{"compound": "Cd2Hg4SeS5", "space_group": "P1", "method": "SOGGA11", "energy of mixing from CdHg2Se3 and CdHg2S3 in the Cc structure [meV/atom]": 3.940}
{"compound": "Cd2Hg4Se5S", "space_group": "P1", "method": "BLYP+D3", "remark": "doubtful: it includes the strain energy of another functional's geometry", "energy of mixing from CdHg2Se3 and CdHg2S3 in the Cc structure [meV/atom]": 1.623}